Computed values

WZrC2 (P-6m2) (+2.4% uniaxial strain along [1-100]) was studied in revPBE, where its density of states within about 0.2 eV of the Fermi level equals 0.627 states/eV per atom and its mean Fermi velocity equals 3.044 10⁵ m/s. Within HSE06@PBE, ordered Cd0.5Zn0.5SiO3 (R3) is found to have a calculated smallest direct gap of 4.964 eV.